Simulation summary

Compound & Symmetry & Functional & Density of states within about 0.2 eV of the Fermi energy [states/eV per atom] & Mean Fermi speed [10⁵ m/s] \\
\hline
TiRu & R-3m & PW91 & 0.828 & 5.104 \\